SrAl2Si2O8 in C2/c by DFT-r2SCAN => maximum polar-mode LO frequency ω$_{LO}$ 1139 cm^-1
ZnRhF6 in R-3 by PBEsol+U => maximum polar-mode LO frequency ω$_{LO}$ 647 cm^-1
cobalt phosphoselenide (CoPSe) in Pbca, No. 61 by DFT-r2SCAN => maximum polar-mode LO frequency ω$_{LO}$ 461 cm^-1
EuI2 in Pnma by r2SCAN+rVV10 and PBEsol+U => maximum polar-mode LO frequency ω$_{LO}$ 128 cm^-1
Nb$_{3}$CaO$_{6}$ in Immm, No. 71 by PBEsol+U => maximum polar-mode LO frequency ω$_{LO}$ 690 cm^-1
palladium selenate (PdSeO$_{4}$) in C2/c, No. 15 by DFT-r2SCAN => maximum polar-mode LO frequency ω$_{LO}$ 858 cm^-1
In$_{3}$AsSe$_{2}$S in Pmn2$_{1}$, No. 31 by r2SCAN and r2SCAN+rVV10 => maximum polar-mode LO frequency ω$_{LO}$ 320 cm^-1
HgP$_{2}$ in P-3m1, No. 164 by r2SCAN and r2SCAN+rVV10 => maximum polar-mode LO frequency ω$_{LO}$ 52 cm^-1